Within PET-OMat-S (machine-learned potential), Ag1 Ir1 S2 (R-3m, no. 166) is found to have a heat of formation of -0.31 eV/atom.